zinc diselenide (ZnSe2) in #84 | r²SCAN+rVV10 | formation energy per atom -0.39 eV atom⁻¹
Au2Nb3PdPt6 in #8 | r2SCAN | formation energy per atom -0.56 eV atom⁻¹
Y2Ir2O7 in Fd-3m | r2SCAN | formation energy per atom -2.30 eV atom⁻¹
Rh3Ta4O12 in Immm | r2SCAN | formation energy per atom -2.19 eV atom⁻¹